Computed values

According to MACE-MPA-0 (machine-learned potential), sodium silver gallium selenide (NaAgGa2Se4) [#82] has a shear modulus (VRH average) of 11.20 GPa, an isotropic Young's modulus in the Voigt–Reuss–Hill (VRH) scheme of 30.57 GPa, a highest Gamma-point phonon wavenumber of the calculated cell of 226.4 cm⁻¹, a Poisson's ratio (Voigt–Reuss–Hill average) of 0.364, a polycrystalline longitudinal elastic wave velocity vl of 3.393 km/s and an isotropic aggregate VS of 1.567 km/s. At the PET-MAD-S 1.6 (machine-learned potential) level, intermetallic Ca4Ir [#141] shows a shear modulus (VRH average) of 17.36 GPa, an isotropic Young's modulus in the Voigt–Reuss–Hill (VRH) scheme of 43.70 GPa, an elastic constant C11 of 66.24 GPa, an elastic constant C12 of 17.08 GPa, an elastic constant C13 of 19.25 GPa and an elastic constant C33 of 37.02 GPa.